Simulation summary

PBE predicts that Bi2CdS4 (space group Fd-3m, No. 227) has a m*_DOS,h of 4.491 m_0 and a splitting between the top two valence bands at the VBM of 0.00 eV.

HSE06 gives KBiHgSe3 (space group Cmcm) a calculated smallest direct band-gap energy Eg,dir of 1.83 eV.

r2SCAN gives Rb3TaO4 (space group R3m, No. 160) a density of 4.72 g/cm3.

r²SCAN, averaged at 300 K predicts that Cu2MoSe4 (space group I-42m) has an average hole effective mass of 0.94 m_0.